[DFT-HSE06] near-interface Si_C defect in SiO2/4H-SiC(1-100), at a depth of 2.1 Å in the 4H-SiC from interface 2, site bound to 4 Si (remark: one site in one model; includes a wider rearrangement of the stack; its depth differs with its charge; this method missed its lab check): effective correlation energy U (charge +2) = 1.28 eV, effective correlation energy U (charge +1) = -0.85 eV
[DFT-HSE06] N_O defect near the interface of SiO2 with the polar faces of GaN, 1.3 Å deep in a-SiO2 on Ga-face GaN (0001), interface 1, 1 Ga + 1 Si neighbours (remark: one site in one model; this method missed its lab check): effective correlation energy U (charge 0) = 1.08 eV